{"formula": "Ba₃Au₃Zn₂ intermetallic", "sg": "Cmcm", "xc": "r²SCAN", "plasma frequency [eV]": 2.48, "root mean square (RMS) electron velocity on the Fermi surface [×10⁵ m/s]": 3.23, "ρ·λ [×10⁻¹⁶ Ω m²]": 29.3, "ωp,min [eV]": 2.24, "Drude plasma energy (maximum over directions) [eV]": 2.74, "resistivity scaling figure of merit ρλ for the best axis [×10⁻¹⁶ Ω m²]": 26.3}
{"formula": "yttrium nickel gallium silicide YNi₂GaSi", "sg": "P4/nmm", "xc": "r²SCAN", "plasma frequency [eV]": 4.77, "root mean square (RMS) electron velocity on the Fermi surface [×10⁵ m/s]": 4.73, "ρ·λ [×10⁻¹⁶ Ω m²]": 10.7, "ωp,min [eV]": 3.62, "Drude plasma energy (maximum over directions) [eV]": 5.25, "resistivity scaling figure of merit ρλ for the best axis [×10⁻¹⁶ Ω m²]": 8.76}